DFT results

Crystal  Symmetry  Case  Functional  Remark  Result
iridium monoboride (IrB)  -  (11-20)-oriented film, about 14 Å thick, with ruthenium in place of the outermost iridium  HSE06  -  density of states within about 0.2 eV of the Fermi level 0.264 states/eV per atom
Sc2BiO2  I4/mmm  (101) surface, 3.5 Å film  WC  -  density of states within about 0.2 eV of the Fermi level 0.310 states/eV per atom
GaRh2YSi  No. 129  -  AM05  -  density of states within about 0.2 eV of the Fermi level 0.624 states/eV per atom
Hf2TiNi  P4/mmm  (110) surface, 8.8 Å film  PBEsol  -  density of states within about 0.2 eV of the Fermi level 1.170 states/eV per atom
Al2NiTi  No. 123  (110)-oriented surface, film 4.0 angstroms in thickness  PBEsol+SOC  -  density of states within about 0.2 eV of the Fermi level 0.545 states/eV per atom; largest spin moment on one atom 0.614 μB; largest orbital moment on one atom, in size 0.008 μB
Sn2Ru2Mg  No. 127  (100)-oriented surface, film 3.7 angstroms in thickness  r2SCAN  doubtful  density of states within about 0.2 eV of the Fermi level 0.678 states/eV per atom
IrY2Si  No. 38  (010)-oriented surface, film 8.3 angstroms in thickness  PBEsol  -  density of states within about 0.2 eV of the Fermi level 0.807 states/eV per atom
GaRu2V  No. 225  (110)-oriented surface, film 8.4 angstroms in thickness  LDA  -  density of states within about 0.2 eV of the Fermi level 0.703 states/eV per atom